Computed values

LaIr2In2 in I4/mmm, (100) surface, 8.6 Å film by DFT-PBEsol → E<sub>surf</sub> 1.17 J m⁻²
BaScCuSe<sub>3</sub>(010) surface in P2<sub>1</sub>/m, monoclinic, 6.0 Å thick by AM05 (remark: doubtful: it includes the strain energy of another functional's geometry) → E<sub>surf</sub> 0.68 J m⁻²